Calculated properties

crystal; space group; system; theory; remark; result
La₂Ni₂Zn(011) surface; No. 71; outermost layer La, subsurface Ni; r²SCAN; -; work function 2.5 eV
KNOF₂(210) surface; No. 62; outermost layer F, subsurface N; r²SCAN; -; outer atoms move out from slab middle (F) -0.14 Å
AgVP₂O₇(10-1) surface; No. 14; outermost layer O (out of PO), subsurface O, P (out of PO), O, O, P, 3 O, AgV, AgV, 3 O, P, O, O and PO, from the bulk band edges; r²SCAN+U; -; electron affinity 5.2 eV
wolframite-type InVO4; P2/c; Sn on In's site; r²SCAN with HSE06 band edges; further charges may be stable; "transition level above valence band (+1/0) 2.69 eV; transition level below conduction band (+1/0) 0.35 eV"
monoclinic ZrO₂; No. 14; (C_{O}–Hf_{Zr}) defect complex; PBE0; -; "transition level above valence band (+4/+3) 2.99 eV; transition level above valence band (+3/+1) 3.32 eV; transition level above valence band (+1/-2) 3.35 eV"
Li₈PbO₆; No. 148; point defect Cl_{O}; HSE; further charges may be stable; "transition level above valence band (+1/0) 3.44 eV; transition level below conduction band (+1/0) 0.65 eV; transition level above valence band (0/-1) 3.47 eV; transition level below conduction band (0/-1) 0.61 eV"
Cs₂ZnBr₄(100) surface; No. 62; outermost layer Br, subsurface Cs, from the bulk band edges; r²SCAN+rVV10; -; ionization energy 6.1 eV
SrNi₂P₂; No. 139; single Ni ↔ Sr site swap, charge: 0; r²SCAN; ends as another defect, in which an exchanged atom lies far from the site that it was given; energy to exchange two nearby atoms 4.77 eV
Ca₄Bi₂O; No. 139; point defect V_{O}; HSE; further charges may be stable; "transition level above valence band (+1/0) 0.78 eV; transition level below conduction band (+1/0) 0.65 eV"
3C-SiC; -; interstitial He (Heᵢ) diffusion, q = 0; RPA+ on r²SCAN's orbitals; this method missed its lab check; migration barrier (in all three dimensions) 1.56 eV
Cd0.75Sn0.25S; P63mc; random alloy; r²SCAN+rVV10; The cell didn't keep the structure that is given, since its atoms moved up to 2.0 Å from their sites and it was strained by 5%, so its values are those of a distorted form; "mean lengths of the given structures bonds (Cd–S) 2.55 Å; mean lengths of the given structures bonds (Sn–S) 2.80 Å"
VW₂Al(111) surface; No. 40; outermost layer 2 Al, subsurface 2 W; r²SCAN; -; work function 4.4 eV
ZnSeO₃·H₂O; No. 14; -; r²SCAN+rVV10; -; "exfoliation energy 16.3 meV/Å²; exfoliation energy 27 meV/atom; layer ionisation energy 6.44 eV; layer electron affinity 1.26 eV"
sillimanite (Al₂SiO₅); No. 62; point defect Siᵢ; DD-RSH-CAM; -; "transition level above valence band (-3/-4) 8.68 eV; transition level below conduction band (-3/-4) 0.87 eV"
Cu7Ag; Fm-3m; (100) surface, ending in Cu3Ag over 4 Cu; r²SCAN; -; work function 4.4 eV
V3IBr7; Cm; -; r²SCAN+U+rVV10; -; "energy above hull 21 meV/atom; density 4.51 g/cm³; formation energy with spin-orbit coupling -1.015 eV/atom"
SrZn2As2; P-3m1; interstitial H, in the growth that favours it most; r²SCAN with HSE06 band edges; -; "formation energy with Fermi level at valence band top (charge +1) 1.30 eV; formation energy with Fermi level at valence band top (charge 0) 2.06 eV; formation energy with Fermi level at valence band top (charge -1) 2.13 eV"
zinc-blende SiGe; -; (B_{Si}–Ga_{Si}) defect complex, alloy with ordered site occupancy; HSE; "B_Si–Ga_Si(-2) can rearrange into a lower defect; B_Si(-1) can rearrange into a lower defect"; "binding energy (positive if they attract) (Fermi level at the valence band's top) -0.27 eV; binding energy (positive if they attract) (Fermi level at mid-gap) -0.27 eV; binding energy (positive if they attract) (Fermi level at the conduction band's bottom) -0.27 eV; binding energy (positive if they attract) (between neutral defects) -0.27 eV"
SrAl₂Sb₂O₇; No. 155; point defect Te_{Sb}; r²SCAN with HSE06 band edges; -; "transition level above valence band (-2/-3) 4.19 eV; transition level below conduction band (-2/-3) 0.18 eV"
Lu₃Ga₅O₁₂ garnet; -; point defect Zr_{Lu}; r²SCAN with HSE06 band edges; further charges may be stable; emission width at 300 K (hole capture at charge 0) 0.60 eV
PbZrO3; Pbam; (010) surface, ending in half a plane of O over O, from the bulk band edges; r²SCAN; -; ionization energy 5.9 eV
wurtzite-stannite Cu₂ZnSnS₄(210) surface; -; outermost layer Cu₂ZnSnS₄, subsurface Cu₂ZnSnS₄; r²SCAN; -; calculated gap at face 0.00 eV
Sc3In3ZrSe8; R-3m; Tm on In's site; r²SCAN+rVV10 with HSE06 band edges; "further charges may be stable; 4f levels left out"; "transition level above valence band (+2/+1) 0.12 eV; transition level below conduction band (+2/+1) 0.17 eV"
Eu2PI; R-3m; (10-14) surface, ending in Eu over PI; r²SCAN+rVV10; -; outer atoms move out from slab middle (Eu) -0.13 Å
SrHgPb(10-12) surface; No. 186; outermost layer a half-occupied layer of Hg, subsurface Pb; r²SCAN; -; work function 3.6 eV
α-NaFeO₂(10-14) surface; No. 166; outermost layer O, subsurface NaFe, from the bulk band edges; r²SCAN+U; -; ionization energy 4.8 eV
OsSbSe; No. 14; electron trapped by its own lattice distortion; r²SCAN; no self-trapped carrier was found; trapping energy 0.00 eV
V₅CrSi₂(001) surface; No. 115; outermost layer a half-occupied layer of V, subsurface V₂Si; r²SCAN; -; work function 3.8 eV
Rb₃PdH₅; No. 127; point defect Sr_{Rb}, Wyckoff site 4h, x = 0.18, y = 0.68, z = 0.5, in equilibrium with the competing phases the compound would decompose into; r²SCAN with HSE06 band edges; further charges may be stable; "formation energy with Fermi level at valence band top (charge +1) -2.12 eV; formation energy with Fermi level at valence band top (charge -1) 4.36 eV"
3R-TaSe₂; -; point defect V_{Se}[0], under Se-rich growth conditions, 3a site at x = 0, y = 0, z = 0.42; r²SCAN+rVV10; -; "unrelaxed formation energy 3.54 eV; change of net moment 2 μB"
CaCu₂Sn₂(100) surface; No. 12; outermost layer Sn, subsurface Cu; r²SCAN; -; work function 4.4 eV
HfₓZr₁₋ₓS₃ (x = 0.367); No. 11; chemically disordered alloy; r²SCAN+rVV10; -; "mixing energy 0.1 meV/atom; interaction parameter 0.002 eV per shared site; density 4.38 g/cm³; volume above Vegard's law 0.2 %"